First-principles data

LAK on r2SCAN geometries predicts that cubic BN (F-43m) with O at 1.56% of the N positions and a dopant density of 1.3 × 10²¹ /cm³ (periodic dopants in charge state q = 0, undoped lattice parameters from r2SCAN, w/o SOC) (remark: not checked against measurements) has a dopant scattering strength for electrons 0.00 eV from the band edge at scattering vector 1.74 Å⁻¹, as rms matrix element times cell volume of 120 eV Å³.

TASK on r2SCAN+rVV10 geometries predicts that 2H-stacked MoTe2 (P63/mmc) in which tungsten substitutes for 4.17% of the molybdenum atoms (impurity density 5.4×10²⁰ cm⁻³) (bulk layered structure, periodically repeated neutral impurities, r2SCAN+rVV10 lattice of the pure host, spin-orbit coupling not included) (remark: not checked against measurements) has a dopant scattering strength for electrons 0.02 eV from the band edge at scattering vector 0.59 Å⁻¹, as rms matrix element times cell volume of 3 eV Å³.

r2SCAN meta-GGA gives Mo_Sn-doped Zn2SnO4 (P4122) at 6.25% Sn-site occupancy, 7.7×10²⁰ cm⁻³ (periodic dopants in charge state q = 0, undoped lattice parameters from r2SCAN, w/o SOC) (remark: not checked against measurements) a dopant scattering strength for electrons 1.11 eV from the band edge at scattering vector 0.63 Å⁻¹, as rms matrix element times cell volume of 55 eV Å³.